DFT-r2SCAN gives an O atom (bonded to 1 Ga and 2 Zn; to 1 In, 1 Ga and 1 Zn without the defect; 3.25 Å from the defect) at interstitial H (charge +1; as a hydroxyl; nearest metals Zn at 2.6 Å, Zn at 2.6 Å, In at 2.8 Å, In at 2.9 Å and Ga at 3.2 Å) in underdense amorphous InGaZnO₄ of density 5.24 g/cm³ (remark: such values missed their lab check; a learned potential made the glass) a ¹⁷O NMR quadrupolar coupling parameter C_Q of 5.13 MHz and a quadrupolar asymmetry parameter η_Q of 0.72.